Relaxed structures from a DFT study of these cases:
- a Si vacancy with N in place of C beside it near the interface of SiO2 on the polar faces of 4H-SiC
- a Si vacancy near the interface of SiO2 on the polar faces of 4H-SiC

They can include metastable forms and reference structures, such as a clean host or a free molecule. Learned potentials proposed many of the starting structures, and made any amorphous part.

A periodic cell (C90H8NO63Si119, charge +3), relaxed in r2SCAN:
281
Lattice="11.0972 0 0 -0.4268 11.089 0 -0.8096 0.6209 25.9901" pbc="T T T"
C 4.053 4.637 0.49
C 4.926 1.636 0.632
C 3.171 7.631 0.607
C 10.85 0.114 0.742
C 7.963 1.046 0.702
C 1.881 2.388 0.739
C 0.955 5.291 0.685
C 6.162 6.864 0.683
C 8.279 9.032 0.684
C 2.316 10.567 0.738
C 10.006 3.048 0.76
C 7.022 3.888 0.758
C 9.194 6.056 0.768
C 0.189 8.295 0.782
C 5.3 9.82 0.763
Si 3.619 2.906 1.218
Si 2.755 5.872 1.156
Si 6.577 2.178 1.332
Si 5.726 5.138 1.28
Si 7.841 7.346 1.342
Si 4.872 8.095 1.316
Si 1.901 8.834 1.327
Si 7.022 10.329 1.251
Si 4.025 11.051 1.346
Si 1.453 0.667 1.361
Si 0.588 3.575 1.37
Si 8.726 4.311 1.371
Si -0.227 6.616 1.43
Si 9.976 9.513 1.362
Si 9.629 1.367 1.48
C 3.618 2.898 3.148
C 2.746 5.845 3.111
C 1.468 0.672 3.244
C 6.596 2.149 3.218
C 0.616 3.611 3.245
C 8.733 4.359 3.243
C 5.725 5.113 3.182
C 7.879 7.319 3.219
C 4.878 8.074 3.202
C 1.906 8.81 3.219
C 10.002 9.524 3.244
C 7.035 10.313 3.176
C 4.035 11.036 3.229
C 9.601 1.39 3.316
C -0.221 6.573 3.269
Si 3.182 1.182 3.848
Si 5.303 3.389 3.83
Si 2.337 4.129 3.808
Si 7.433 5.596 3.844
Si 4.446 6.349 3.817
Si 1.498 7.082 3.843
Si 6.584 8.579 3.829
Si 6.165 0.432 3.854
Si 0.208 1.899 3.911
Si 8.295 2.636 3.88
Si 10.44 4.846 3.88
Si 9.579 7.816 3.881
Si 3.606 9.313 3.86
Si 0.618 10.035 3.87
Si 8.722 10.757 3.89
C 6.171 0.418 5.747
C 5.312 3.379 5.728
C 2.344 4.125 5.72
C 7.441 5.598 5.733
C 4.455 6.351 5.724
C 1.494 7.075 5.735
C 6.589 8.569 5.731
C 3.186 1.172 5.751
C 0.202 1.899 5.784
C 8.297 2.635 5.76
C 10.443 4.852 5.758
C 9.587 7.81 5.758
C 3.611 9.305 5.758
C 0.622 10.033 5.763
C 8.724 10.757 5.771
Si 5.73 5.107 6.347
Si 1.484 0.669 6.4
Si 9.582 1.399 6.384
Si 6.588 2.138 6.375
Si 3.614 2.89 6.381
Si 0.641 3.629 6.376
Si 8.73 4.362 6.368
Si 2.764 5.84 6.37
Si -0.214 6.578 6.367
Si 7.869 7.328 6.351
Si 4.888 8.074 6.382
Si 1.907 8.801 6.379
Si 10.014 9.535 6.396
Si 7.017 10.282 6.398
Si 4.041 11.028 6.393
C 8.73 4.365 8.246
C 5.721 5.107 8.226
C -0.211 6.585 8.244
C 7.868 7.339 8.223
C 1.481 0.672 8.288
C 9.58 1.399 8.256
C 6.582 2.131 8.258
C 3.613 2.888 8.28
C 0.646 3.632 8.255
C 2.76 5.836 8.265
C 4.895 8.088 8.322
C 1.905 8.803 8.265
C 10.011 9.539 8.279
C 7.016 10.286 8.29
C 4.038 11.025 8.289
Si 6.993 3.862 8.835
Si 9.163 6.12 8.826
Si 7.881 0.927 8.924
Si 4.885 1.658 8.948
Si 1.912 2.402 8.928
Si 10.042 3.113 8.855
Si 4.033 4.606 8.917
Si 1.055 5.349 8.91
Si 6.176 6.817 8.871
Si 3.177 7.561 8.9
Si 0.2 8.304 8.9
Si 8.296 9.05 8.9
Si 2.337 10.523 8.912
Si -0.66 11.271 8.911
Si 5.322 9.826 8.971
C 10.056 3.106 10.718
C 6.987 3.847 10.686
C 9.161 6.13 10.677
C 6.322 6.657 10.724
N 5.37 10.023 10.73
C 7.893 0.94 10.831
C 1.908 2.408 10.832
C 4.03 4.597 10.828
C 1.045 5.345 10.819
C 2.976 7.49 10.763
C 0.188 8.301 10.791
C 8.267 9.061 10.794
C 2.362 10.519 10.798
C -0.661 11.28 10.798
C 4.877 1.662 10.874
Si 8.727 4.365 11.119
Si 1.482 0.673 11.42
Si 5.739 5.066 11.443
Si -0.252 6.573 11.425
Si 7.883 7.334 11.446
Si 9.999 9.563 11.412
Si 6.979 10.299 11.431
Si 9.594 1.436 11.473
Si 6.601 2.16 11.475
Si 3.595 2.892 11.523
Si 0.606 3.614 11.48
Si 2.775 5.811 11.507
Si 1.898 8.83 11.466
Si 4.063 10.989 11.463
C 8.737 4.338 12.842
C 1.476 0.67 13.268
C 5.813 5.065 13.302
C -0.284 6.533 13.317
C 7.902 7.27 13.32
C 1.87 8.795 13.319
C 10.009 9.558 13.27
C 6.997 10.268 13.315
C 9.585 1.451 13.437
C 6.62 2.168 13.395
C 0.563 3.621 13.418
C 2.777 5.843 13.385
C 4.031 10.961 13.378
C 3.58 2.91 13.477
Si 7.633 5.433 13.834
C 4.911 8.039 13.752
Si 8.354 2.875 13.906
Si 10.194 4.79 13.877
Si 1.42 7.068 13.93
Si 9.603 7.82 13.884
Si 0.604 10.049 13.911
Si 8.72 10.778 13.937
Si 6.162 0.42 13.989
Si 3.164 1.132 13.965
Si 0.229 1.868 14.016
Si 5.344 3.389 14.002
Si 4.536 6.25 13.981
Si 6.688 8.534 14.029
Si 2.238 4.179 14.083
Si 3.525 9.24 14.083
C 8.718 4.403 15.168
H 1.265 7.137 15.376
O 9.573 7.971 15.506
O 0.649 10.216 15.548
O 6.038 0.427 15.594
O 2.975 0.985 15.589
O 5.517 3.579 15.625
O 4.76 6.085 15.6
O 7.036 8.58 15.644
O 8.739 10.539 15.564
O 0.459 1.669 15.663
O 1.977 4.47 15.684
O 3.27 8.964 15.693
Si 1.544 0.539 16.246
Si 8.531 9.036 16.179
H 8.697 4.441 16.254
Si 5.175 4.849 16.581
H 10.43 1.8 17.143
Si 2.387 5.105 17.139
O 2.444 6.723 17.115
Si 6.219 0.751 17.166
Si 3.061 8.228 17.16
O 7.458 1.778 17.299
O 3.857 4.505 17.442
O 6.267 5.239 17.691
O 8.8 8.989 17.739
O 4.891 1.472 17.763
O 4.542 8.174 17.78
O 1.245 11.497 17.838
O 6.074 10.405 17.871
O 10.017 1.525 17.971
O 2.063 9.079 18.1
Si 8.603 2.159 18.383
O 1.48 4.55 18.354
O 8.725 3.783 18.5
Si 5.58 9.059 18.639
O 8.958 6.491 18.693
Si 8.403 7.994 18.956
O 6.79 8.064 19.026
Si 1.468 10.318 18.965
Si 4.557 2.206 19.179
O 2.99 2.576 19.312
Si 5.89 5.026 19.301
O 5.482 3.475 19.472
Si 8.714 5.082 19.474
O 0.04 10.038 19.649
Si 1.875 3.673 19.679
O 8.138 1.465 19.772
H 4.844 5.935 19.758
O 4.847 9.527 19.986
O 0.526 2.965 20.233
O 7.25 5.229 20.153
O 2.496 10.649 20.191
O 4.974 1.133 20.305
O 9.039 8.589 20.304
O 9.822 4.873 20.625
Si 4.052 10.738 20.676
Si 10.075 9.714 20.82
O 2.423 4.64 20.894
Si 8.649 1.182 21.271
Si -0.528 3.602 21.297
O 9.236 11.005 21.32
O 9.489 2.496 21.74
O 1.055 6.715 21.747
O -0.228 9.061 22.08
O 7.338 0.935 22.217
Si 1.632 5.254 22.168
O 4.51 10.639 22.233
O 0.381 4.241 22.512
Si 0.196 7.664 22.73
Si 5.611 11.511 23.049
O 9.959 6.82 23.179
O 2.508 5.519 23.516
O 5.214 1.551 23.838
O 1.132 7.931 24.043
O 8.813 4.472 24.09
O 4.122 3.707 24.219
O 9.756 2.033 24.306
O 5.082 5.99 24.305
O 3.942 8.19 24.258
O 6.699 8.23 24.278
O 2.402 10.13 24.326
O 8.713 10.367 24.323
O 6.153 10.645 24.303
O -0.001 11.235 24.317
O 2.603 1.606 24.359
Si 9.581 5.884 24.416
Si 3.675 5.181 24.577
Si 4.068 2.207 24.723
Si 2.441 8.57 24.732
Si 5.323 7.516 24.791
Si 7.316 9.672 24.807
Si 1.499 11.328 24.873
Si 9.632 11.623 24.855
Si 8.789 3.123 25.015
O 7.433 2.139 25.315
O -0.115 5.714 25.28
O 8.569 6.777 25.351
H 0.988 3.023 25.633
H 6.241 4.494 25.653
H -0.64 8.867 25.676
H 4.46 10.451 25.66

A periodic cell (C90H8NO63Si119, charge +3), relaxed in r2SCAN:
281
Lattice="11.0972 0 0 -0.4268 11.089 0 -0.8096 0.6209 25.9901" pbc="T T T"
C 4.058 4.64 0.489
C 4.931 1.642 0.629
C 3.175 7.634 0.606
C 10.853 0.116 0.746
C 7.966 1.05 0.705
C 1.885 2.39 0.744
C 0.962 5.296 0.693
C 6.166 6.867 0.681
C 8.283 9.033 0.685
C 2.319 10.569 0.737
C 10.011 3.052 0.765
C 7.029 3.893 0.76
C 9.196 6.06 0.777
C 0.189 8.295 0.783
C 5.305 9.824 0.76
Si 3.624 2.909 1.216
Si 2.758 5.873 1.152
Si 7.029 10.334 1.245
Si 6.585 2.182 1.331
Si 5.733 5.14 1.277
Si 7.849 7.343 1.338
Si 4.878 8.098 1.31
Si 1.901 8.833 1.321
Si 4.031 11.055 1.339
Si 1.458 0.668 1.362
Si 0.595 3.579 1.372
Si 8.732 4.315 1.375
Si -0.223 6.613 1.432
Si 9.981 9.512 1.364
Si 9.633 1.37 1.481
C 3.621 2.904 3.149
C 2.749 5.85 3.109
C 1.47 0.673 3.248
C 6.599 2.157 3.221
C 5.73 5.117 3.18
C 7.884 7.321 3.217
C 4.883 8.082 3.197
C 1.906 8.811 3.213
C 7.041 10.323 3.17
C 4.039 11.046 3.22
C 9.605 1.396 3.319
C 0.619 3.616 3.25
C 8.737 4.364 3.25
C -0.22 6.577 3.278
C 10.005 9.526 3.251
Si 6.172 0.438 3.846
Si 3.186 1.186 3.839
Si 5.308 3.394 3.827
Si 2.343 4.133 3.805
Si 7.436 5.6 3.843
Si 4.45 6.352 3.803
Si 1.503 7.084 3.839
Si 6.599 8.586 3.809
Si 3.605 9.322 3.836
Si 0.213 1.902 3.909
Si 8.299 2.64 3.88
Si 10.445 4.849 3.882
Si 9.58 7.815 3.884
Si 0.624 10.033 3.869
Si 8.729 10.761 3.885
C 6.175 0.428 5.746
C 3.186 1.177 5.746
C 5.312 3.387 5.733
C 2.348 4.131 5.723
C 7.439 5.603 5.742
C 4.458 6.362 5.71
C 1.496 7.078 5.742
C 6.607 8.584 5.703
C 3.604 9.323 5.726
C 0.207 1.905 5.789
C 8.299 2.642 5.766
C 10.445 4.856 5.767
C 9.582 7.81 5.774
C 0.628 10.029 5.774
C 8.733 10.766 5.772
Si 5.723 5.118 6.344
Si 4.897 8.106 6.306
Si 1.486 0.672 6.39
Si 9.586 1.408 6.379
Si 6.588 2.15 6.374
Si 3.613 2.893 6.372
Si 0.647 3.636 6.375
Si 8.728 4.37 6.368
Si 2.772 5.847 6.364
Si -0.214 6.582 6.366
Si 7.854 7.333 6.354
Si 1.922 8.798 6.375
Si 10.014 9.538 6.389
Si 7.024 10.292 6.381
Si 4.04 11.036 6.373
C 5.708 5.12 8.238
C 4.914 8.154 8.168
C 1.482 0.665 8.289
C 9.586 1.41 8.258
C 6.582 2.146 8.265
C 3.609 2.875 8.275
C 0.654 3.64 8.263
C 8.73 4.374 8.257
C 2.776 5.843 8.274
C -0.213 6.589 8.257
C 7.836 7.339 8.264
C 1.935 8.786 8.301
C 10.016 9.536 8.286
C 7.03 10.304 8.286
C 4.039 11.033 8.282
Si 6.984 3.884 8.84
Si 9.153 6.127 8.819
Si 6.08 6.884 8.823
Si 3.294 7.576 8.845
Si 7.884 0.946 8.917
Si 4.883 1.658 8.942
Si 1.91 2.395 8.919
Si 10.047 3.125 8.852
Si 4.023 4.576 8.926
Si 1.07 5.361 8.908
Si 0.214 8.305 8.882
Si 8.292 9.055 8.879
Si 5.331 9.838 8.928
Si 2.344 10.523 8.889
Si -0.664 11.275 8.896
C 5.303 6.749 10.585
C 3.941 7.088 10.598
C 10.055 3.124 10.718
C 6.959 3.902 10.697
C 9.15 6.136 10.684
N 5.381 10.005 10.712
C 7.892 0.953 10.834
C 1.886 2.374 10.832
C 1.096 5.369 10.827
C 0.203 8.293 10.792
C 8.248 9.058 10.789
C 2.38 10.502 10.789
C -0.677 11.273 10.797
C 4.881 1.621 10.877
C 3.99 4.431 10.853
Si 8.714 4.356 11.125
Si 1.452 0.678 11.426
Si 5.651 5.049 11.433
Si -0.219 6.552 11.435
Si 9.994 9.578 11.415
Si 6.966 10.319 11.431
Si 9.587 1.453 11.469
Si 6.595 2.182 11.464
Si 3.577 2.798 11.537
Si 0.614 3.624 11.475
Si 2.858 5.75 11.498
Si 8.11 7.389 11.509
Si 1.723 8.993 11.528
Si 4.095 10.967 11.466
C 8.735 4.34 12.845
C 1.475 0.659 13.273
C 5.799 5.083 13.301
C -0.284 6.528 13.32
C 7.868 7.267 13.308
C 1.896 8.773 13.308
C 10.006 9.554 13.27
C 6.999 10.28 13.319
C 9.589 1.456 13.441
C 6.617 2.179 13.391
C 0.567 3.623 13.422
C 2.798 5.845 13.384
C 4.035 10.957 13.382
C 3.574 2.888 13.493
Si 7.62 5.41 13.829
C 4.92 8.059 13.797
Si 8.349 2.874 13.907
Si 10.19 4.777 13.884
Si 1.433 7.04 13.925
Si 9.62 7.819 13.891
Si 0.591 10.057 13.925
Si 8.714 10.79 13.941
Si 6.163 0.435 13.99
Si 3.172 1.119 13.98
Si 0.232 1.871 14.021
Si 5.338 3.393 13.999
Si 4.55 6.28 14.01
Si 6.657 8.56 14.048
Si 2.247 4.174 14.082
Si 3.56 9.24 14.117
C 8.711 4.406 15.175
H 1.274 7.147 15.367
O 9.564 7.957 15.503
O 6.043 0.439 15.596
O 2.974 0.948 15.598
O 5.519 3.575 15.622
O 4.763 6.075 15.623
O 0.634 10.199 15.553
O 8.759 10.538 15.564
O 0.469 1.658 15.665
O 1.978 4.476 15.68
O 7.055 8.586 15.651
O 3.199 8.991 15.71
Si 8.539 9.042 16.189
Si 1.542 0.523 16.26
H 8.686 4.444 16.261
Si 5.175 4.834 16.593
Si 2.386 5.102 17.142
O 2.443 6.72 17.112
Si 6.221 0.765 17.17
H 10.442 1.828 17.161
Si 3.044 8.232 17.171
O 7.463 1.789 17.301
O 3.852 4.491 17.447
O 6.268 5.218 17.701
O 8.822 8.987 17.744
O 4.892 1.488 17.762
O 4.537 8.193 17.76
O 1.24 11.477 17.847
O 6.076 10.415 17.87
O 10.017 1.524 17.972
O 2.046 9.059 18.132
Si 8.606 2.163 18.391
O 1.474 4.546 18.35
O 8.734 3.786 18.505
Si 5.576 9.067 18.631
O 8.955 6.494 18.699
Si 8.402 7.997 18.962
O 6.788 8.07 19.004
Si 1.458 10.306 18.988
Si 4.548 2.206 19.186
O 2.98 2.572 19.311
Si 5.89 5.021 19.314
O 5.47 3.475 19.494
Si 8.717 5.084 19.484
Si 1.869 3.673 19.682
O 0.026 10.038 19.662
O 8.139 1.465 19.775
H 4.848 5.942 19.76
O 4.84 9.525 19.978
O 0.519 2.967 20.232
O 7.252 5.225 20.16
O 2.489 10.641 20.207
O 4.966 1.125 20.301
O 9.023 8.595 20.314
O 9.826 4.88 20.632
Si 4.05 10.731 20.684
Si 10.064 9.714 20.837
O 2.421 4.644 20.888
Si 8.646 1.187 21.279
Si -0.527 3.606 21.306
O 9.231 11.009 21.33
O 9.485 2.502 21.74
O 1.054 6.715 21.746
O -0.235 9.057 22.087
O 7.332 0.942 22.215
Si 1.637 5.258 22.17
O 4.519 10.633 22.234
O 0.39 4.239 22.513
Si 0.197 7.66 22.738
Si 5.612 11.511 23.057
O 9.962 6.816 23.184
O 2.517 5.523 23.511
O 5.209 1.552 23.835
O 1.138 7.93 24.043
O 8.819 4.473 24.091
O 4.124 3.71 24.212
O 9.76 2.035 24.309
O 5.087 5.994 24.302
O 3.946 8.193 24.255
O 6.702 8.236 24.274
O 2.402 10.132 24.322
O 8.717 10.371 24.323
O 6.16 10.65 24.307
O 0.001 11.238 24.317
O 2.605 1.609 24.359
Si 9.586 5.885 24.427
Si 3.681 5.184 24.578
Si 4.069 2.212 24.725
Si 2.447 8.573 24.734
Si 5.328 7.519 24.792
Si 7.322 9.673 24.811
Si 1.501 11.331 24.875
Si 9.635 11.626 24.861
Si 8.793 3.127 25.02
O 7.435 2.148 25.316
O -0.108 5.708 25.282
O 8.569 6.777 25.353
H 0.991 3.023 25.638
H 6.252 4.499 25.655
H -0.645 8.864 25.678
H 4.465 10.456 25.657

A periodic cell (C90H8NO63Si119, charge +2, net moment 1 μB), relaxed in r2SCAN:
281
Lattice="11.0972 0 0 -0.4268 11.089 0 -0.8096 0.6209 25.9901" pbc="T T T"
C 4.059 4.628 0.497
C 4.928 1.629 0.641
C 3.17 7.618 0.619
C 7.959 1.033 0.727
C 0.969 5.293 0.717
C 6.157 6.856 0.691
C 8.275 9.019 0.695
C 2.315 10.553 0.749
C 10.849 0.104 0.755
C 1.884 2.375 0.752
C 10.011 3.043 0.778
C 7.031 3.882 0.769
C 9.182 6.058 0.806
C 0.18 8.281 0.795
C 5.301 9.81 0.774
Si 3.623 2.893 1.22
Si 2.752 5.846 1.152
Si 6.593 2.167 1.333
Si 5.737 5.123 1.277
Si 7.853 7.313 1.336
Si 4.876 8.077 1.315
Si 1.893 8.81 1.325
Si 7.032 10.315 1.251
Si 4.031 11.037 1.345
Si 1.457 0.654 1.365
Si 0.603 3.571 1.37
Si 8.736 4.308 1.376
Si -0.227 6.577 1.421
Si 9.981 9.492 1.363
Si 9.632 1.357 1.483
C 2.747 5.834 3.118
C 6.593 2.144 3.23
C 3.617 2.891 3.159
C 5.727 5.103 3.186
C 7.875 7.31 3.226
C 4.876 8.065 3.207
C 1.901 8.797 3.223
C 7.032 10.305 3.183
C 4.033 11.03 3.233
C 1.466 0.661 3.255
C 9.6 1.38 3.327
C 0.616 3.601 3.258
C 8.733 4.348 3.257
C -0.224 6.563 3.282
C 9.997 9.514 3.254
Si 6.169 0.422 3.843
Si 3.182 1.171 3.841
Si 5.307 3.379 3.826
Si 2.337 4.117 3.807
Si 7.436 5.586 3.837
Si 4.445 6.331 3.799
Si 1.494 7.063 3.834
Si 6.592 8.565 3.811
Si 3.602 9.301 3.839
Si 0.207 1.888 3.909
Si 8.296 2.625 3.877
Si 10.443 4.836 3.879
Si 9.581 7.796 3.872
Si 0.616 10.019 3.863
Si 8.723 10.743 3.884
C 5.311 3.373 5.741
C 2.34 4.115 5.733
C 7.439 5.588 5.741
C 4.45 6.334 5.714
C 1.489 7.064 5.743
C 6.59 8.56 5.721
C 3.602 9.299 5.743
C 6.168 0.411 5.752
C 3.182 1.164 5.76
C 0.197 1.89 5.796
C 8.295 2.625 5.77
C 10.44 4.842 5.769
C 9.583 7.8 5.766
C 0.617 10.023 5.77
C 8.721 10.748 5.781
Si 5.727 5.105 6.34
Si 7.863 7.32 6.341
Si 4.882 8.061 6.317
Si 1.478 0.661 6.39
Si 9.575 1.39 6.379
Si 6.584 2.135 6.366
Si 3.612 2.885 6.374
Si 0.636 3.623 6.374
Si 8.725 4.355 6.363
Si 2.76 5.835 6.362
Si -0.221 6.57 6.362
Si 1.903 8.79 6.364
Si 10.009 9.522 6.387
Si 7.011 10.269 6.373
Si 4.035 11.016 6.365
C 5.721 5.111 8.241
C 7.856 7.33 8.233
C 4.884 8.063 8.218
C 1.478 0.664 8.295
C 9.57 1.386 8.268
C 6.579 2.126 8.268
C 3.615 2.875 8.291
C 0.641 3.626 8.268
C 8.725 4.356 8.256
C 2.759 5.836 8.277
C -0.22 6.577 8.255
C 1.906 8.791 8.272
C 10.011 9.528 8.289
C 7.006 10.27 8.3
C 4.037 11.005 8.296
Si 6.987 3.865 8.837
Si 9.151 6.112 8.827
Si 6.15 6.839 8.841
Si 5.302 9.755 8.847
Si 7.866 0.914 8.911
Si 4.886 1.641 8.929
Si 1.907 2.397 8.919
Si 10.033 3.105 8.852
Si 4.032 4.601 8.907
Si 1.053 5.348 8.908
Si 3.2 7.564 8.865
Si 0.202 8.292 8.895
Si 8.299 9.036 8.89
Si 2.324 10.513 8.897
Si -0.667 11.261 8.903
C 10.039 3.097 10.724
C 6.957 3.89 10.703
C 9.113 6.14 10.692
C 7.833 0.888 10.841
C 1.907 2.405 10.836
C 4.036 4.591 10.831
C 1.074 5.378 10.834
C 6.008 6.996 10.777
C 3.403 7.637 10.806
C 0.235 8.288 10.802
C 8.288 9.043 10.8
N 5.264 9.598 10.786
C 2.34 10.511 10.8
C -0.667 11.268 10.805
C 4.894 1.586 10.877
Si 8.717 4.363 11.117
C 4.881 8.019 11.085
Si 1.472 0.674 11.409
Si 5.726 5.157 11.393
Si -0.271 6.569 11.407
Si 7.812 7.33 11.398
Si 1.964 8.792 11.418
Si 10.031 9.538 11.4
Si 7.004 10.221 11.447
Si 9.579 1.411 11.463
Si 6.593 2.176 11.465
Si 3.599 2.875 11.505
Si 0.612 3.632 11.464
Si 2.825 5.877 11.458
Si 4.01 10.932 11.472
C 8.736 4.332 12.843
C 1.477 0.668 13.266
C 5.811 5.138 13.284
C -0.303 6.534 13.315
C 7.852 7.264 13.308
C 1.902 8.779 13.307
C 10.012 9.545 13.273
C 6.949 10.219 13.332
C 9.571 1.434 13.447
C 6.609 2.188 13.399
C 0.575 3.633 13.421
C 2.822 5.912 13.376
C 4.043 10.92 13.392
C 3.59 2.911 13.473
Si 7.642 5.424 13.828
Si 8.354 2.875 13.908
Si 10.193 4.786 13.874
Si 1.405 7.066 13.924
Si 9.578 7.815 13.875
Si 0.608 10.05 13.901
Si 8.717 10.753 13.943
Si 6.164 0.436 13.993
Si 3.152 1.137 13.97
Si 0.228 1.871 14.009
Si 5.339 3.436 13.988
Si 4.589 6.352 14.01
Si 2.263 4.203 14.064
Si 6.635 8.478 14.078
Si 3.478 9.263 14.152
C 8.718 4.402 15.176
H 1.259 7.153 15.371
O 9.525 7.944 15.5
O 0.664 10.202 15.542
O 6.038 0.424 15.597
O 2.977 0.967 15.592
O 5.513 3.66 15.607
O 4.807 6.193 15.62
O 8.704 10.505 15.568
O 0.462 1.659 15.66
O 2.007 4.493 15.667
O 6.988 8.547 15.681
O 3.312 8.943 15.727
Si 1.538 0.53 16.25
Si 8.5 9.008 16.194
H 8.697 4.44 16.262
Si 5.194 4.919 16.584
H 10.433 1.829 17.15
Si 2.388 5.112 17.135
O 2.425 6.732 17.12
Si 6.219 0.742 17.173
Si 3.062 8.218 17.21
O 7.459 1.765 17.308
O 3.874 4.561 17.432
O 6.282 5.283 17.701
O 8.789 8.969 17.747
O 4.886 1.465 17.752
O 4.539 8.155 17.828
O 1.238 11.49 17.84
O 6.064 10.388 17.867
O 10.015 1.521 17.963
O 2.063 9.09 18.116
O 1.482 4.539 18.334
Si 8.603 2.148 18.398
O 8.718 3.772 18.507
O 8.955 6.479 18.703
Si 5.581 9.058 18.672
Si 8.406 7.981 18.979
Si 1.464 10.328 18.989
O 6.792 8.064 19.052
Si 4.561 2.208 19.169
O 2.997 2.589 19.288
Si 5.902 5.03 19.31
O 5.496 3.475 19.432
Si 8.723 5.069 19.491
Si 1.878 3.678 19.678
O 0.041 10.037 19.667
O 8.145 1.442 19.777
H 4.85 5.927 19.778
O 4.845 9.543 20.004
O 0.533 2.958 20.218
O 7.257 5.218 20.167
O 2.501 10.667 20.197
O 4.979 1.143 20.296
O 9.052 8.578 20.313
O 9.84 4.86 20.624
Si 4.056 10.757 20.702
O 2.427 4.652 20.875
Si 10.083 9.7 20.852
Si 8.652 1.169 21.289
Si -0.51 3.589 21.307
O 9.236 10.99 21.327
O 9.501 2.485 21.726
O 1.047 6.702 21.748
O -0.22 9.038 22.094
O 7.335 0.934 22.215
Si 1.648 5.254 22.177
O 4.515 10.661 22.247
O 0.414 4.215 22.503
Si 0.194 7.637 22.762
Si 5.62 11.521 23.084
O 9.963 6.795 23.197
O 2.534 5.522 23.503
O 5.22 1.57 23.842
O 8.829 4.457 24.094
O 1.141 7.905 24.054
O 4.097 3.697 24.214
O 9.765 2.027 24.309
O 5.085 5.981 24.308
O 3.938 8.175 24.262
O 6.681 8.24 24.27
O 2.388 10.109 24.327
O 8.711 10.367 24.326
O 6.162 10.65 24.318
O -0.002 11.229 24.325
O 2.615 1.579 24.361
Si 9.588 5.873 24.463
Si 3.679 5.175 24.597
Si 4.066 2.203 24.745
Si 5.324 7.506 24.808
Si 2.443 8.554 24.757
Si 7.32 9.661 24.829
Si 1.497 11.312 24.892
Si 9.632 11.62 24.876
Si 8.797 3.117 25.035
O 7.446 2.133 25.322
O -0.097 5.653 25.28
O 8.55 6.762 25.349
H 0.992 3.007 25.647
H 6.255 4.49 25.664
H -0.651 8.855 25.689
H 4.458 10.441 25.671
